Compound; System; Method; Remark; Result
bare W(110); "I atom (in I3Ti; bonded to Ti, and to W of the surface) of reacted TiI4 (split into I3Ti (on W) and I (on W)), coverage 0.88 per nm²"; r2SCAN ΔSCF on r2SCAN+rVV10 geometries; "not checked against measurements; other products may be lower"; "core-level I 3d5/2 binding-energy shift (relative to I bonded to Ti in gaseous titanium tetraiodide, after adding the adsorbate-free surface's work function) -1.44 eV; initial-state part of the I 3d5/2 shift (relative to I bonded to Ti in gaseous titanium tetraiodide, after adding the adsorbate-free surface's work function) 0.64 eV; final-state (screening) part of the I 3d5/2 shift (relative to I bonded to Ti in gaseous titanium tetraiodide, after adding the adsorbate-free surface's work function) -2.08 eV"
bare (0001) surface of α-Al₂O₃; "I atom (bonded to Ti, and to Al of the surface; I-Ti 3.14 Å, I-surface Al 2.61 Å; one of 2 alike) of intact adsorbed TiI4, coverage 0.73 per nm²"; r2SCAN ΔSCF on r2SCAN+rVV10 geometries; "not checked against measurements; partly dissociated, with a bond stretched by over 18%; at best metastable, as a reacted form is lower"; "core-level I 3d5/2 binding-energy shift (relative to I bonded to Ti in gaseous titanium tetraiodide) -1.68 eV; initial-state part of the I 3d5/2 shift (relative to I bonded to Ti in gaseous titanium tetraiodide) -0.94 eV; final-state (screening) part of the I 3d5/2 shift (relative to I bonded to Ti in gaseous titanium tetraiodide) -0.74 eV"